DFT results

amorphous HfO2 with 6.7 OH per nm², H2O adsorbed on a full inhibitor layer of butyltrihydroxysilane (bound by Si(nBu)(OH)3 + OH* → SiC4H11O3* + H2O; 4.2 per nm²), 1.19 nm² cell | r²SCAN+rVV10 (remark: one patch of a glass that a learned potential made; the reference surface relaxed to a lower form) | minimum interatomic distance between O of the adsorbed molecule and H of the substrate surface 1.87 Å | minimum interatomic distance between H of the adsorbed molecule and O of the substrate surface 1.96 Å | net Bader charge of the adsorbed molecule 0.00 e
α-cristobalite SiO₂(101) surface with a single-silanol density of 4.9 nm⁻², tricarbonyl(trimethylenemethane)ruthenium adsorbed on a full inhibitor layer of (dimethylamino)trimethylsilane (bound by SiMe3(NMe2) + H* → SiC3H9* + C2H7N; 2.5 per nm²), less one molecule per cell,, 1.63 nm² of surface per supercell | r²SCAN+rVV10 | minimum interatomic distance between O of the adsorbed molecule and H of the substrate surface 2.27 Å | Ru height of the precursor above the pristine layer's top heavy atom 0.5 Å | net Bader charge of the adsorbed molecule 0.01 e
β-Si3N4(0001) with 6.0 Si-H and 6.0 NH per nm², tricarbonyl(2,3-dimethylbutadiene)ruthenium adsorbed, 1.50 nm² cell | r²SCAN+rVV10 | minimum interatomic distance between O of the adsorbed molecule and H of the substrate surface 2.41 Å | net Bader charge of the adsorbed molecule -0.02 e
hydroxylated rutile SnO2(110), with 4.7 terminal OH and 4.7 bridging OH per nm², Mo(CO)6 adsorbed, 1.29 nm² cell | r²SCAN+rVV10 (remark: sensitive to the slab's thickness) | minimum interatomic distance between O of the adsorbed molecule and H of the substrate surface 2.28 Å | net Bader charge of the adsorbed molecule -0.01 e
H/O/TiN(111) with a full O layer on the next-layer N sites and an H:O ratio of 1:3, H sitting on O, tricarbonyl(trimethylenemethane)ruthenium adsorbed on a full inhibitor layer of 3-hexyne (bound by hexyne + H* → C6H11*; 3.1 per nm²), less one molecule per cell,, 1.62 nm² of surface per supercell | r²SCAN+rVV10 | minimum interatomic distance between O of the adsorbed molecule and H of the substrate surface 2.45 Å | Ru height of the precursor above the pristine layer's top heavy atom 1.9 Å | net Bader charge of the adsorbed molecule -0.01 e
amorphous TiO₂ surface bearing 4.1 OH groups per nm², bis(acetylacetonato)dicarbonylruthenium adsorbed, 1.46 nm² of surface per supercell | r²SCAN+rVV10 (remark: a lower, reacted state exists; one patch of a glass that a learned potential made) | minimum interatomic distance between O of the adsorbed molecule and H of the substrate surface 1.68 Å | largest Ru-O bond stretch on adsorption 3 % | net Bader charge of the adsorbed molecule 0.05 e
amorphous WO₃, OH coverage 4.1 nm⁻² (native WOx model), H2O adsorbed on a full inhibitor layer of butylphosphonic acid (bound by BuPO3H2 + OH* → PC4H10O3* + H2O; 1.4 per nm²), 1.46 nm² of surface per supercell | r²SCAN+rVV10 (remark: one patch of a glass that a learned potential made) | minimum interatomic distance between O of the adsorbed molecule and H of the substrate surface 1.51 Å | minimum interatomic distance between H of the adsorbed molecule and O of the substrate surface 1.85 Å | net Bader charge of the adsorbed molecule 0.04 e